crystal & space group & system & method & remark & result & measured \\
\hline
MgCdSe2 & P3m1 & on the lattice of MgZnSe2 & DFT (PBE) & - & calculated band gap 1.79 eV & - \\
rock-salt barium selenide & - & - & GW (G0W0 from LDA) & - & calculated smallest direct gap 3.245 eV & smallest direct gap 3.66 eV (NaCl structure, 2 K, at X) \\
In2GaAlAs4 & Pmm2 & -2.4% biaxial strain in the (100) plane, other dimensions held & DFT (PBEsol) & - & hole mass (harmonic mean over directions) 0.088 m_e; energy relative to the unstrained cell 15.28 meV/atom; mean in-plane stress, positive in tension -4.055 GPa & - \\
cesium hexachloroiridate & Fm-3m & - & PW91 & - & magnetic moment 0.11 μB per atom & - \\
GeSe2 & P-3m1 & - & vdW-DF-cx & - & elastic constant C13 32.49 GPa; elastic constant C33 35.33 GPa; elastic constant C44 13.90 GPa; Poisson's ratio (Hill average) 0.301 & - \\
cuprite (cuprous oxide) & - & +1% biaxial strain parallel to (111) & PET-MAD-S 1.6 (machine-learned potential) & - & energy relative to the unstrained cell 0.443 meV/atom; mean in-plane stress, positive in tension 0.505 GPa & - \\
NbSnO$_{4}$ & Cmmm, orthorhombic & external pressure of 3 GPa & DFT (PBE) & - & volume 12.4 Å³ per atom & - \\
ReS4V & - & sheet, uniaxial ε = +1.5% along the shortest lattice translation & DFT (PBE) & - & ionization energy 5.63 eV & - \\
PtS$_{2}$ (platinum disulfide) & - & isolated sheet & DFT (PBE) & - & ionization energy 6.36 eV & - \\
ordered Ge$_{0.5}$Si$_{2.5}$N$_{4}$ & I-4, tetragonal & -0.8% biaxial strain parallel to (001) & DFT (PBEsol) & - & lattice constant a 6.448 Å; lattice constant c 6.605 Å; density 3.931 g/cm³; mean distance to the nearest neighbour 1.745 Å; shortest distance from Si to its first shell of neighbours 1.728 Å; longest distance from Si to its first shell of neighbours 1.760 Å & - \\
LaCeH$_{6}$ & R-3m, rhombohedral & biaxially strained by -3.6% in the (11-20) plane, cell otherwise fixed & DFT (PBEsol) & - & spin polarisation near the Fermi level 95.67 %; largest spin moment on one atom 0.867 μB; energy relative to the unstrained cell 18.53 meV/atom; mean in-plane stress, positive in tension -8.296 GPa & - \\
TiPtSe$_{2}$Te$_{2}$ & - & isolated sheet & WC & doubtful & work function 4.32 eV & - \\